| Formula | Space group | Functional | Lowest optical phonon at the zone centre (negative if imaginary) [cm⁻¹] |
|---|---|---|---|
| In4BNAs4 | R3m, #160 | PET-OMat-S (machine-learned potential) | 30.53 |